10H-SiC (space group P3m1, trigonal), +2% strain along the [0001] axis, no transverse cell relaxation by HSE06@PBE -> theoretical smallest direct gap 4.152 eV; vs experiment: unstrained SiC (3C, F-43m): smallest direct gap 6.0 eV (298 K)
As₂STe₂ (space group R3m, rhombohedral), cell parameters taken from Sb₂STe₂ by HSE06@PBE -> theoretical smallest direct gap 1.053 eV
tetragonal perovskite BaTiO₃ by revPBE -> theoretical smallest direct gap 2.304 eV; vs experiment: smallest direct gap 3.13 eV (tetragonal, single crystal, 298 K, from k^2 extrapolation, optical absorption edge)
yttrium lutetium tantalum oxide YLuTa₂O₈ (space group C2, monoclinic), +2.4% equibiaxial strain in (001), other strain components zero by PBE -> theoretical smallest direct gap 4.248 eV
ordered Ge₀.₅Si₀.₅O₂ (space group P6₃, hexagonal), +3% strain applied along the [0001] axis by HSE06@PBE -> theoretical smallest direct gap 6.178 eV
ordered In₀.₅Ga₀.₅P (space group P3m1, trigonal), shear strain of +1.8% between the [11̄00] and [112̄0] directions by GW (G0W0 from PBEsol) -> theoretical smallest direct gap 1.293 eV; vs experiment: unstrained In0.5Ga0.5P (alloy, F-43m): band gap 1.9 eV (298 K, direct, random alloy (disordered Ga/In))
ordered Si₀.₂₅Ge₀.₇₅ (space group C2/m, monoclinic) by LDA -> theoretical smallest direct gap 0.305 eV
ordered Bi₂S₀.₅Se₁.₅Te, nanosheet by PBE0@PBE -> theoretical smallest direct gap 2.186 eV